Calculated properties

PBEsol gives Nb substituting for Ta (site 2 of 4) in TiTa2AlC2 (P3m1) (8.33% Nb) a length of lattice vector a of 3.085 Å, a lattice parameter c of 18.71 Å, a doped-site bond distance d_avg, averaged over the 3 nearest neighbours of 2.147 Å and a per-atom volume change ΔV/V_0 of 0.044 %. r2SCAN gives substitutional In on the Ge site (In_Ge) (site 1 of 3) in PdPtGe (P1) (1/9 substitution) a length of lattice vector a of 3.626 Å, a lattice constant b of 6.651 Å, a lattice parameter c of 6.720 Å, a doped-site bond distance d_avg, averaged over the 9 nearest neighbours of 2.748 Å and a per-atom volume change ΔV/V_0 of 1.511 %.